Compound	Space group	System	Method	Remark	Result
In2Ga5P2As5	Imm2, No. 44	neutral antisite P on the In sublattice (next to 4 As), 28-atom cell	PBE0	-	calculated widest DOS gap near the Fermi level EF 1.271 eV; calculated highest occupied to lowest unoccupied eigenvalue gap 1.271 eV
AgGaTe2	I-42d	Re substituting for Ga, 1 in 8	PET-OMAD-S (machine-learned potential)	-	substitution energy E_sub 3.7 eV
HfRuSb (110) surface	F-43m, No. 216	8.8 Å film	HISS	-	calculated band gap Eg 0.0 eV
Cu2HfAs2	P-3m1, No. 164	-	TM	-	electronic density of states near the Fermi level (within about 0.4 eV) 0.196 states/eV per atom
TlInCl6	C2	-	HSE06+D3	-	density ρ 3.867 g/cm^3; average nearest-neighbour interatomic distance 2.539 angstrom; unit-cell edge length a 6.543 angstrom; length of lattice vector b 11.33 angstrom; c-axis length 6.520 angstrom; lattice parameter β (conventional cell) 109.1 °
Mg4RhNi	P4/mmm, No. 123	-	DFT (LDA)	doubtful: it includes the strain energy of another functional's geometry	formation energy from the elements -0.2 eV atom⁻¹
Ta2Co3Ni3Al4	I4/mmm, No. 139	-	DFT-r2SCAN	-	mixing energy relative to TaCo3Al2 and TaNi3Al2 in the P4/mmm structure 13.68 meV atom⁻¹
YAg5Al7	C2, No. 5	neutral missing Al atom (next to 4 Ag and 6 Al), 26-atom cell	DFT-PBEsol	-	electronic density of states near the Fermi level (within about 0.4 eV) 0.287 states/eV per atom